{"formula": "Ca5Zn2In", "sg": "I4/mcm", "xc": "r²SCAN", "E_form [eV per atom]": -0.3}
{"formula": "Nd2ThS5", "sg": "Pnma", "xc": "r²SCAN", "hole effective mass along a [mₑ]": 0.73, "effective mass of holes in the c direction [mₑ]": 0.95, "effective hole mass parallel to b [mₑ]": 1.6}
{"formula": "CaZnIn5", "sg": "P4/mmm", "xc": "r²SCAN", "bulk resistivity times mean free path along the axis where the product is largest [×10⁻¹⁶ Ω m²]": 13.0}
{"formula": "LaAlO3", "sg": "Cmcm", "xc": "r2SCAN shifted to the HSE06 gap", "direct absorption onset at α = 1 μm⁻¹ [eV]": 6.37, "computed absorption edge offset above Eg [eV]": 0.29, "direct absorption onset at α = 10 μm⁻¹ [eV]": 6.96, "direct contribution to the absorption coefficient at 589 nm [per μm]": 0.00, "ideal solar cell efficiency for a 0.5 μm thick absorber with direct absorption only [%]": 0.0}